| crystal | symmetry | system | functional | remark | result |
|---|---|---|---|---|---|
| α-quartz O₂Si | P3₂21, trigonal | point defect Ga_{Si}, charge 0, spin 1/2, about C1 symmetry, nucleus: Ga with 4 O at 1.76 to 2.00 Å, part of the defect, 2.0 Å from the atom with the most spin | HSE06 | HSE06, which gave the structure, may spread the hole too far; the isotropic part lacks core polarization | smallest-magnitude principal value of the ⁶⁹Ga hyperfine tensor -36.1 MHz; middle principal value of A(⁶⁹Ga) by magnitude -37.2 MHz; ⁶⁹Ga principal hyperfine coupling constant (largest in magnitude) -40.4 MHz |
| gas-phase reaction e + RuS₃ → RuS₂⁺ + S + 2e with rearrangement of the fragment ion | - | - | ωB97M-V//ωB97X-D3(BJ) | not checked against measurements; unsure, as CCSD(T) disagrees; the double hybrid and the other functionals disagree; spin-contaminated | thermochemical threshold E_th(0 K) 11.02 eV |
| CHCC(a) → CH(a) + C2(a), θ-CuAl₂(001), Al termination | - | - | harmonic transition-state theory on r²SCAN+rVV10//rev-vdW-DF2 | the same calculation in rev-vdW-DF2 missed its lab check on barriers | log10 of the reverse rate constant in s⁻¹ at 300 °C, per site at unit coverages 1.4 |
| adsorbate-free Si(100) with buckled Si-Si dimers in a p(2×2) arrangement | - | Cl atom (in Cl4Ta; bonded to Ta; one of 3 alike) of reacted TaCl5 (split into Cl4Ta (on Si) and Cl (on Si)), at a coverage of 0.85/nm² | HSE06 ΔSCF on r²SCAN+rVV10 geometries | its lab check passed, but had no case like this; other products may be lower; less sure, as electrons probably drifted into a level that the hole pulls down | Cl 2p3/2 core ionization energy (relative to the vacuum level of the surface with no adsorbate, calibrated using one experimental peak) 204.22 eV |
| amorphous Si₃N₄ film surface with NH₂ and NH site densities of 4.3 and 4.3 nm⁻², respectively | - | reaction [C5H7O2]* + Ti(NMe2)4 → NMe2* + [C5H7O2]Ti(NMe2)3 (Ti(NMe2)4 = tetrakis(dimethylamido)titanium) at a full inhibitor layer of acetylacetone (enol) (bound by Hacac + NH2* → C5H7O2* + NH3; 3.4 per nm²), supercell area 1.16 nm², p_gas = 10 Pa | transition-state theory on optB88-vdW//r²SCAN+rVV10 | not checked against measurements; from a constrained structure, not a true saddle; its edge-sharing tetrahedra may be unusually reactive; one patch of a glass that a learned potential made; the slab has a lower form; with estimated vibrations | activation energy of the reaction from the adsorbed state, from the local Arrhenius slope at 250 °C 5.39 eV; log10[k(250 °C)/s⁻¹] for the adsorbed precursor state reacting -41.1; log10 of the reaction probability at 250 °C -51.6 |
| InGaZnO4 | P2/m | Ga on Zn's site next to interstitial O, Ga and Zn ordered in rows, charge 0, spin 1/2, about C1 symmetry, nucleus: Ga with 5 O at 1.81 to 2.18 Å, 1.81 Å from the atom with the most spin | PBEsol on HSE06 geometries | this charge is never the stable one | ⁶⁹Ga quadrupolar coupling constant C_Q -39.6 MHz; N↑ − N↓ in the atom's Voronoi cell -0.004 electrons |
| wurtzite GaN with compensating vacancies on 4.17% of the cation sites and compensating vacancies on 4.17% of the N sites | - | stress-free, Ga46N46 cell | r²SCAN+rVV10 | - | density 5.826 g/cm3; effective IR-active phonon frequency for E ⊥ c 544 1/cm; effective polar phonon frequency parallel to c 465 1/cm |
| non-polar orthorhombic (Pbcn) Hf0.5Zr0.5O2 with Lu on 6.25% of the cation sites and Ta on 6.25% of the cation sites | - | stress-free, one quasi-random Hf14Zr14Lu2Ta2O64 cell | HSE06 on r²SCAN+rVV10 geometries | not checked against measurements | ΔE_HOMO relative to the polar Pca2_1 phase, aligned at the anions -0.37 eV; lowest unoccupied level relative to that of the polar Pca21 phase, aligned at the anions 0.12 eV |
| freestanding (001)-oriented HfO₂ thin film 6 cation layers thick, cut from the ferroelectric orthorhombic Pca2_1 phase | - | polar direction c, O → 2 F exchanges at a density of 2 per 26 Å² per surface, face signs follow the as-cut polarization | r²SCAN+rVV10 | not checked against measurements; the film left that phase as it relaxed, and what it became depends on the search | average metal–fluorine bond distance for F bonded to 2 cations at the negatively poled surface 2.10 Å; average net Bader charge of F with 2 cation neighbors at the P− surface -0.74 e; average metal–oxygen bond distance for O bonded to 3 cations at the negatively poled surface 2.06 Å; average net Bader charge of O with 3 cation neighbors at the P− surface -1.28 e |
| Al₄Ca | I4/mmm, tetragonal | point defect V_{Al}, site symmetry 4mm, multiplicity 4 | r²SCAN | - | relaxation volume in a 125-site supercell -17.1 Å^3 |
| oxygen vacancy near the interface of silicon (001) with SiO₂ | - | 0.0 Å into the Si from interface 1, total charge 0, reaction: Si-Si + HF → Si-F + H-Si | r²SCAN+rVV10 | one path at one site in one model; an end point may not be fully relaxed; more than one step, with one saddle converged; not checked against measurements | apparent reaction barrier measured from the isolated neutral site and gaseous HF 1.16 eV |
| reaction Ru(EtCp)(dmpd)* → Ru(CH3C(CH)CHC(CH2)CH3)(EtCp)* + H* on Ru(0001) precovered with 5.0 H per nm² | - | 1.59 nm² cell, dmpd: 2,4-dimethylpentadienyl | harmonic transition-state theory on r²SCAN+rVV10//rev-vdW-DF2 | the same calculation in rev-vdW-DF2 missed its lab check on clean surfaces' barriers; the search may have missed a lower arrangement of the layer; may be too fast, as any rise to the separated fragments isn't counted | base-10 logarithm of the forward reaction rate constant in s⁻¹ at 200 °C 11.3; base-10 logarithm of the forward reaction rate constant in s⁻¹ at 300 °C 11.6; base-10 logarithm of the forward reaction rate constant in s⁻¹ at 400 °C 11.9 |